Calculated properties

HSE06 gives Pt<sub>2</sub>Ge (No. 194) (constrained to the Ni<sub>2</sub>Ge lattice) a lowest zone-center optical phonon frequency (negative if imaginary) of 87.40 cm^-1.
HSE06 gives Ni<sub>2</sub>Ge<sub>2</sub>STe<sub>3</sub> (No. 160) a theoretical E<sub>gap</sub> of 0.00 eV.
LDA gives LaAg<sub>2</sub>Al<sub>2</sub> (No. 139) (-1.5% biaxial strain parallel to (110)) an average volume per atom of 20.1 Å³/atom.
SevenNet-l3i5 (machine-learned potential) gives Be<sub>2</sub>HgZnTe<sub>4</sub> (No. 8) an isotropic shear modulus μ (Hill approximation) of 19.01 GPa, a VRH Young's modulus of 49.88 GPa, a Poisson's ratio from the Hill-averaged bulk and shear moduli of 0.312, an aggregate compressional wave velocity V<sub>P</sub> of 3.433 km s⁻¹, a speed of sound (shear waves, polycrystal) of 1.796 km s⁻¹ and a θ<sub>D</sub> from the mean sound velocity of 197.0 K.
PBEsol gives Al2CO (P-4m2) an electron band mass of 0.26 m_e.
HSE06 gives Pb<sub>2</sub>CaS<sub>3</sub> (No. 164) a theoretical E<sub>gap</sub> of 1.71 eV.
r2SCAN gives SnMg3SeTe3 (Pmm2) (remark: without LO-TO splitting) a highest-frequency Γ mode without LO–TO splitting of 268 cm^-1.
MACE-MPA-0 (machine-learned potential) gives Sr<sub>2</sub>RuZnO<sub>6</sub> (No. 87) an average volume per atom of 12.8 Å³/atom.
SevenNet-l3i5 (machine-learned potential) predicts that Mg4ScAg3 (Im-3m) has a bulk modulus B<sub>0</sub> of 59 GPa.
PBEsol gives AgGaCl<sub>3</sub>Br (No. 1) (remark: doubtful: two programs disagree under PBEsol) a harmonic average of the effective mass of holes over crystal directions of 3.974 m_e.
HSEsol gives CsRb<sub>2</sub>BiF<sub>6</sub> (No. 146) (+1% biaxial strain parallel to (0001), zero out-of-plane strain) a theoretical direct band gap of 6.200 eV, a strain energy of 1.028 meV/atom and a mean in-plane stress (negative in compression) of 0.692 GPa.
LDA+U predicts that BaCo<sub>2</sub>Ge<sub>2</sub> (No. 139) has an average volume per atom of 18.4 Å³/atom.
r2SCAN+D3(BJ) predicts that Mg<sub>2</sub>HfS<sub>3</sub>O (No. 8) has a static ε<sub>r</sub> of 12.0.
vdW-DF2 gives RbCuS (No. 194) a bulk modulus B<sub>0</sub> of 35 GPa.
SOGGA11 gives V<sub>3</sub>Zn<sub>6</sub>Al<sub>2</sub>Ga (No. 12) (-2.25% biaxial strain parallel to (001), zero out-of-plane strain) a near-Fermi-level density of states (DOS, window half-width ≈ 0.4 eV) of 0.427 states/eV per atom, a strain energy of 13.73 meV/atom and a mean in-plane stress (negative in compression) of -6.527 GPa.
rVV10 gives Cu3Ge (P63/mmc) a near-Fermi-level density of states (DOS, window half-width ≈ 0.2 eV) of 0.264 states/eV per atom.
r2SCAN predicts that Ca<sub>6</sub>Se<sub>3</sub>TeS<sub>2</sub> (No. 12) has a formation energy per atom of -2.28 eV atom⁻¹.
r2SCAN predicts that RbCrTeS (No. 8) has an average volume per atom of 26.6 Å³/atom.
PBEsol predicts that AgGa<sub>2</sub>Zn<sub>5</sub> (No. 139) (remark: doubtful) has a near-Fermi-level density of states (DOS, window half-width ≈ 0.2 eV) of 0.293 states/eV per atom.
PET-OMAD-S (machine-learned potential) predicts that InAl2P2Sb (P3m1) (+3.6% biaxial strain in the (0001) plane) has a strain energy of 22.73 meV/atom and a mean in-plane stress (negative in compression) of 3.923 GPa.
PET-OMat-S (machine-learned potential) predicts that Na<sub>2</sub>SnH<sub>6</sub> (No. 225) (remark: without LO-TO splitting) has a highest-frequency Γ mode without LO–TO splitting of 1637 cm^-1.
DD-RSH-CAM predicts that Ba<sub>3</sub>Bi<sub>2</sub> (No. 164) has a theoretical E<sub>gap</sub> of 0.69 eV.
HSE03 gives Sc<sub>3</sub>Pd<sub>2</sub>Ag (No. 123) a near-Fermi-level density of states (DOS, window half-width ≈ 0.2 eV) of 0.552 states/eV per atom.
PBEsol predicts that KN<sub>3</sub> (No. 166) has a θ<sub>D</sub> from the mean sound velocity of 208.2 K.
HSE06 predicts that PtPd (No. 194) has a theoretical E<sub>gap</sub> of 0.00 eV.
r2SCAN+SOC gives YCuIn5 (P4/mmm) a near-Fermi-level density of states (DOS, window half-width ≈ 0.2 eV) of 0.375 states/eV per atom.
PBEsol predicts that ZnAlSbTe (No. 160) has a harmonic average of the effective mass of holes over crystal directions of 0.185 m_e, an isotropic shear modulus μ (Hill approximation) of 26.63 GPa, a VRH Young's modulus of 68.26 GPa, a second-order elastic constant C<sub>11</sub> of 92.56 GPa and a second-order elastic constant C<sub>12</sub> of 34.70 GPa.
r2SCAN gives Ba2MgInZn2Ga4 (C222) (-0.5% biaxial strain in the (001) plane) a longest center-to-vertex distance in the Ba coordination polyhedron of 3.630 Å and an ε<sub>⊥</sub> (normal to the (001) plane) of 0.332 %.
HISS predicts that CuZn<sub>2</sub>Ga (No. 123) (remark: without LO-TO splitting) has a highest-frequency Γ mode without LO–TO splitting of 224 cm^-1.
r2SCAN predicts that InGa<sub>3</sub>As<sub>3</sub>Sb (No. 156) has a theoretical E<sub>gap</sub> of 0.00 eV.
r2SCAN+D3(BJ) gives AsPTe<sub>3</sub> (No. 8) (remark: without LO-TO splitting) a highest-frequency Γ mode without LO–TO splitting of 292 cm^-1.
HISS predicts that InGa<sub>3</sub>As<sub>2</sub>Sb<sub>2</sub> (No. 160) (remark: doubtful) has a theoretical E<sub>gap</sub> of 0.47 eV.